formula & space group & functional & bulk modulus B0 [GPa] \\
\hline
CaZn2GaSi & I-4m2 & r²SCAN & 69 \\
CeOs2Si2 & I4/mmm & r²SCAN & 154 \\